{"compound": "Pt2 Sn2 Zn3", "space_group": "P6_3/mmc", "system": "neutral Pt antisite on the Zn site (Pt_Zn) (9-fold site), 42-atom cell, from the pure elements", "method": "PET-MAD-S 1.6 (machine-learned potential)", "defect formation energy [eV]": 0.41}
{"compound": "Al1 Mg3 Zn8", "space_group": "Cm", "system": "neutral Al antisite on the Mg site (Al_Mg) (next to 1 Al, 3 Mg and 12 Zn), 36-atom cell, from the pure elements", "method": "PET-OMAD-S (machine-learned potential)", "defect formation energy [eV]": 0.64}
{"compound": "LaIr2GaGe", "space_group": "P4/nmm", "system": "neutral Ga-on-Ge antisite, 30-atom cell, from the pure elements", "method": "PET-OMAD-S (machine-learned potential)", "defect formation energy [eV]": 0.34}
{"compound": "Bi2 Sb4 Se1 Te8", "space_group": "P3m1", "system": "neutral Bi antisite on the Te site (Bi_Te) (site 3 of 8), 45-atom cell, from the pure elements", "method": "LDA", "remark": "doubtful: it includes the strain energy of another functional's geometry", "defect formation energy [eV]": 1.07}
{"compound": "A-site-ordered perovskite AgCu3V4O12", "system": "neutral O monovacancy (v_O), 40-atom cell, from the pure elements", "method": "r2SCAN+D3(BJ)", "remark": "doubtful: it includes the strain energy of another functional's geometry", "defect formation energy [eV]": 2.80}
{"compound": "Sc10As3Se3", "space_group": "P31m", "system": "neutral Sc vacancy (5-fold site), 48-atom cell, from the pure elements", "method": "r2SCAN+D3(BJ)", "defect formation energy [eV]": 1.54}
{"compound": "La3 Pd4", "space_group": "R-3", "system": "neutral O at an interstitial site (O_i), 28-atom cell, Pd-rich", "method": "MACE-MPA-0 (machine-learned potential)", "defect formation energy [eV]": -3.61}
{"compound": "Al4 Pt4 Sr3", "space_group": "I-42m", "system": "neutral Pt interstitial (Pt_i), 33-atom cell, from the pure elements", "method": "SevenNet-0 (machine-learned potential)", "defect formation energy [eV]": 0.31}
{"compound": "Ba2 O6 Sc1 Ta1", "space_group": "P4/mmm", "system": "neutral Ta interstitial (Ta_i), 30-atom cell, from the pure elements", "method": "PBEsol", "remark": "doubtful: two programs disagree under PBEsol", "defect formation energy [eV]": 6.24}
{"compound": "Mg3Y3PdGa2", "space_group": "P31m", "system": "neutral Pd-on-Mg antisite, 27-atom cell, from the pure elements", "method": "r2SCAN+SOC", "remark": "doubtful: it includes the strain energy of another functional's geometry", "defect formation energy [eV]": -0.23}
{"compound": "Pt5AlSn", "space_group": "P4/mmm", "system": "neutral Sn-on-Pt antisite (12-fold site), 28-atom cell, from the pure elements", "method": "PBEsol", "defect formation energy [eV]": 0.01}
{"compound": "C1 N1 Nb2", "space_group": "P3m1", "system": "neutral Nb monovacancy (V_Nb) (site 2 of 4), 32-atom cell, from the pure elements", "method": "PBEsol", "defect formation energy [eV]": 3.27}
{"compound": "C1 Hf2 In2 Ti4", "space_group": "I4/mmm", "system": "neutral Hf interstitial (Hf_i), 36-atom cell, from the pure elements", "method": "r2SCAN", "defect formation energy [eV]": 4.50}
{"compound": "Co2 La2 Si1", "space_group": "R-3m", "system": "neutral La interstitial (La_i), 35-atom cell, from the pure elements", "method": "HSE06", "remark": "doubtful: it includes the strain energy of another functional's geometry", "defect formation energy [eV]": 1.17}
{"compound": "Sc3CoAl5", "space_group": "Amm2", "system": "neutral Sc-on-Al antisite (6-fold site), 36-atom cell, from the pure elements", "method": "r2SCAN+rVV10", "defect formation energy [eV]": 0.95}
{"compound": "C1 Ce1 Cr2 Si2", "space_group": "P4/mmm", "system": "neutral Cr antisite on the Si site (Cr_Si), 24-atom cell, from the pure elements", "method": "HSE06", "remark": "doubtful: it includes the strain energy of another functional's geometry", "defect formation energy [eV]": 3.64}
{"compound": "Ga1 In2 N3", "space_group": "R3", "system": "neutral In monovacancy (V_In) (site 1 of 2), 24-atom cell, from the pure elements", "method": "PBEsol", "defect formation energy [eV]": 6.04}
{"compound": "Fe2 Mn1 N1 Zn1", "space_group": "P4/mmm", "system": "neutral Fe antisite on the Zn site (Fe_Zn), 30-atom cell, from the pure elements", "method": "vdW-DF2", "remark": "doubtful: it includes the strain energy of another functional's geometry", "defect formation energy [eV]": 0.57}
{"compound": "BaMg3Ga2", "space_group": "P-1", "system": "neutral Mg vacancy (next to 3 Ga and 6 Mg), 36-atom cell, from the pure elements", "method": "AM05", "remark": "doubtful: it includes the strain energy of another functional's geometry", "defect formation energy [eV]": 1.34}
{"compound": "Au7 Ni1", "space_group": "Fm-3m", "system": "neutral Au interstitial (Au_i), 32-atom cell, Ni-rich", "method": "PBEsol", "defect formation energy [eV]": 2.52}
{"compound": "Nb2 Pd9 Sb1", "space_group": "P4/mmm", "system": "neutral Nb monovacancy (V_Nb), 24-atom cell, from the pure elements", "method": "r2SCAN", "defect formation energy [eV]": 1.39}
{"compound": "CsCl-type YIn", "system": "neutral Y antisite on the In site (Y_In), 32-atom cell, Y-rich", "method": "MACE-MPA-0 (machine-learned potential)", "defect formation energy [eV]": 0.22}
{"compound": "RuNiAl12", "space_group": "Amm2", "system": "neutral Ni interstitial, 28-atom cell, from the pure elements", "method": "r2SCAN", "defect formation energy [eV]": -0.75}
{"compound": "Bi1 O6 Pb2 Sc1", "space_group": "P2_1/c", "system": "neutral Sc antisite on the Pb site (Sc_Pb), 40-atom cell, from the pure elements", "method": "PBEsol", "remark": "doubtful", "defect formation energy [eV]": -4.78}